Simulation summary

## Ti2Si (P-62m)
MACE-MPA-0 (machine-learned potential) results
volume: 16 Å³/atom

## ScHfIr2 (P4/mmm), (110) surface, 6.6 Å film
r²SCAN results
surface energy: 2.0 J/m2

## LiWF6 (Fm-3m)
GGA-PBEsol results
lattice constant a: 7.828 Å

## B3P2Sb (P3m1), point defect Te_P (site 4 of 4), 1 out of 16
GGA-PBEsol results
substitution energy: 2.7 eV

## Ba2LaAu (P4mm), (110) surface, 11.1 Å film
HSEsol+SOC results
remark: doubtful: it includes the strain energy of another functional's geometry
surface energy: 0.5 J/m2

## Zn6SeTe5 (Cm), point defect Hg_Zn (site 3 of 6), 1 out of 18
DFT-LDA results
remark: doubtful: it includes the strain energy of another functional's geometry
substitution energy: 0.7 eV

## Hf3Te2 (I4/mmm), Sn substituting for Hf (10-fold site), 1 in 15
r²SCAN+D3(BJ) results
density of states within about 0.4 eV of the Fermi level: 0.472 states/eV per atom

## RbCoBiCl6(11-20) surface (P312), 13.4 Å thin film
GGA-PBEsol results
remark: doubtful: the cell isn't fully relaxed
largest spin moment on one atom: 2.471 μB

## La6In2N(111) surface (Fm-3m), 11.6 Å thin film
HISS results
remark: doubtful: it includes the strain energy of another functional's geometry
surface energy: 0.8 J/m2

## BaCaCdAsBi (Cmc21), (100) surface, 4.6 Å film
GGA-PBEsol results
ionization energy: 2.9 eV

## Ba3Ca (Fm-3m), neutral point defect V_Ca, periodic cell with 32 atoms
HSE results
density of states within about 0.4 eV of the Fermi level: 1.312 states/eV per atom

## PdSnSe3 (C2/m), neutral point defect V_Sn, periodic cell with 30 atoms
rVV10 results
remark: doubtful: the moment doesn't fit the electron count, so bands are partly filled on this k-mesh
net spin moment of the cell: 0.753 μB
largest spin moment on one atom: 0.241 μB

## ZrNb2N3 (R32), point defect C_N, 16.7% C-doped
DFT-LDA results
density of states within about 0.4 eV of the Fermi level: 0.377 states/eV per atom

## Ca3PdCu(010) surface (P21/m), 8.3 Å thin film
PET-MAD-S 1.6 (machine-learned potential) results
surface energy: 0.8 J/m2

## Mg2InAsN4 (Pmn21)
GGA-PBEsol results
bulk modulus: 139 GPa

## V8Sn (I4/mmm)
PET-OMAD-S (machine-learned potential) results
bulk modulus: 159 GPa

## dreyerite (bismuth orthovanadate), point defect As_V, 1 out of 6
HSE results
remark: doubtful: it includes the strain energy of another functional's geometry
substitution energy: 4.0 eV

## Mg2TiAu3 (P4/mmm)
optB86b-vdW+SOC results
net moment: 0.1 μB/atom

## Zr2ScPt3Zn3 (Amm2)
r²SCAN+D3(BJ)-ATM results
theoretical band gap: 0.0 eV

## LaRh4Ge2 (P42/mnm), neutral point defect V_Rh, periodic cell with 28 atoms
r²SCAN+SOC results
density of states within about 0.4 eV of the Fermi level: 0.680 states/eV per atom

## Ba2AgAuAs2 (P-6m2)
r²SCAN results
density of states within about 0.4 eV of the Fermi level: 0.054 states/eV per atom

## LaScTl2Se4 (P2/m), point defect Hf_Sc, 1 out of 4
r²SCAN results
substitution energy: 1.7 eV

## Fe6Co3PtNi2 (P4/mmm)
GGA-PBEsol results
lattice constant a: 2.646 Å
lattice constant c: 19.51 Å

## Hf2AsP (R3m)
PET-OMAD-S (machine-learned potential) results
lowest optical phonon at the zone centre (negative if imaginary): 122.2 cm⁻¹